DFT results

Formula  Space group  Method  Result  measured
IrCoZn6  Pmm2  PBEsol  volume 12.9 Å³ per atom  -
scheelite-type CaMoO4  I41/a  HSE06  formation energy -2.59 eV per atom  formation enthalpy = -1546.8 kJ/mol (298 K)